Computed values

polar orthorhombic (Pca21) HfO<sub>2</sub> with Mg on 3.12% of the cation sites and compensating vacancies on 1.56% of the O sites, clamped to the polar phase's (111) plane at -1% biaxial strain, in its own lowest orientation, one quasi-random Hf31MgO63 cell / r2SCAN+rVV10 / Mg effective coordination number: 5.6 / mean interatomic distance from Mg to its bonded neighbors: 2.094 Å / Hf effective coordination number: 6.7 / mean interatomic distance from Hf to its bonded neighbors: 2.122 Å / O effective coordination number: 3.4 / mean interatomic distance from O to its bonded neighbors: 2.120 Å
tetragonal ZrO<sub>2</sub>:Mg,Mo (P42/nmc, 3.12% Mg and 3.12% Mo relative to all cations), stress-free, one quasi-random Zr30MgMoO64 cell / r2SCAN+rVV10 / Mg effective coordination number: 5.8 / mean interatomic distance from Mg to its bonded neighbors: 2.137 Å / Zr effective coordination number: 6.6 / mean interatomic distance from Zr to its bonded neighbors: 2.151 Å / Mo effective coordination number: 4.0 / mean interatomic distance from Mo to its bonded neighbors: 1.800 Å
polar orthorhombic (Pca21) ZrO2 with Mg on 3.12% of the cation sites and compensating vacancies on 1.56% of the O sites, (111) film at -1% biaxial strain, one quasi-random Zr31MgO63 cell / r2SCAN+rVV10 / Mg effective coordination number: 5.5 / mean interatomic distance from Mg to its bonded neighbors: 2.097 Å / Zr effective coordination number: 6.7 / mean interatomic distance from Zr to its bonded neighbors: 2.137 Å / O effective coordination number: 3.4 / mean interatomic distance from O to its bonded neighbors: 2.135 Å
tetragonal (P42/nmc) Hf<sub>0.5</sub>Zr<sub>0.5</sub>O<sub>2</sub>:Mg with Mg at a cation-site fraction of 6.25% and compensating V_O at an O-site fraction of 3.12%, clamped to the polar phase's (001) plane at +2% biaxial strain, in its own lowest orientation, one quasi-random Hf15Zr15Mg2O62 cell / r2SCAN+rVV10 (remark: the tetragonal cell is distorted, and is tetragonal only on average) / Mg effective coordination number: 4.8 / mean interatomic distance from Mg to its bonded neighbors: 2.067 Å / Hf effective coordination number: 6.0 / mean interatomic distance from Hf to its bonded neighbors: 2.121 Å / Zr effective coordination number: 6.5 / mean interatomic distance from Zr to its bonded neighbors: 2.159 Å
MgO:Be (rock salt, 4 Be_Mg in 16 f.u.), one quasi-random cell, (111) film clamped to the lattice of NbN, space group P1 / r2SCAN+rVV10 (remark: not checked against measurements; the rock-salt cell is probably only metastable; the rock-salt cell is far from its ideal form; for one orientation of the dopants) / effective coordination number (ECoN) of Mg: 4.2 / maximum magnesium offset with respect to its site in the ideal structure: 0.94 Å / maximum oxygen offset with respect to its site in the ideal structure: 1.22 Å
tetragonal (P42/nmc) Hf<sub>0.5</sub>Zr<sub>0.5</sub>O<sub>2</sub>:Mg with Mg at a cation-site fraction of 3.12% and compensating V_O at an O-site fraction of 1.56%, clamped to the polar phase's (111) plane at -2% biaxial strain, in its own lowest orientation, one quasi-random Zr16Hf15MgO63 cell / r2SCAN+rVV10 (remark: the tetragonal cell is distorted, and is tetragonal only on average) / Mg effective coordination number: 4.9 / mean interatomic distance from Mg to its bonded neighbors: 2.062 Å / Hf effective coordination number: 6.5 / mean interatomic distance from Hf to its bonded neighbors: 2.124 Å / Zr effective coordination number: 6.6 / mean interatomic distance from Zr to its bonded neighbors: 2.144 Å
anatase polymorph of TiO<sub>2</sub> doped substitutionally with 1 Mg (for Ti) and interstitially with 2 H per 8 formula units, lowest arrangement found, stress-free, space group P1 / r2SCAN+rVV10 (remark: not checked against measurements) / effective coordination number (ECoN) of Mg: 6 / maximum magnesium offset with respect to its site in the ideal structure: 0.03 Å / maximum oxygen offset with respect to its site in the ideal structure: 0.57 Å / ⟨H–X⟩ bond length: 0.987 Å / smallest nearest-neighbor distance around H: 0.986 Å / effective coordination number (ECoN) of H: 1
magnesium-doped ZnO, rocksalt phase, doping level 75% of cation sites, stress-free, one quasi-random Mg36Zn12O48 cell / r2SCAN+rVV10 / Mg effective coordination number: 6.0 / mean interatomic distance from Mg to its bonded neighbors: 2.100 Å / Zn effective coordination number: 6.0 / mean interatomic distance from Zn to its bonded neighbors: 2.122 Å / O effective coordination number: 6.0 / mean interatomic distance from O to its bonded neighbors: 2.105 Å
layered hexagonal ZnO alloyed with Mg (66.7% of the cation sublattice), flat layers imposed, clamped to the wurtzite phase's (0001) plane at +2% biaxial strain, one quasi-random Mg32Zn16O48 cell / r2SCAN+rVV10 / Mg effective coordination number: 4.4 / mean interatomic distance from Mg to its bonded neighbors: 1.969 Å / Zn effective coordination number: 4.0 / mean interatomic distance from Zn to its bonded neighbors: 1.965 Å / O effective coordination number: 4.2 / mean interatomic distance from O to its bonded neighbors: 1.969 Å
rutile TiO2 with 1 Mg for Ti and 2 F for O in 8 formula units, lowest arrangement found, stress-free, space group C2/m / r2SCAN+rVV10 (remark: not checked against measurements) / effective coordination number (ECoN) of Mg: 6 / maximum magnesium offset with respect to its site in the ideal structure: 0.00 Å / maximum oxygen offset with respect to its site in the ideal structure: 0.08 Å / maximum fluorine offset with respect to its site in the ideal structure: 0.06 Å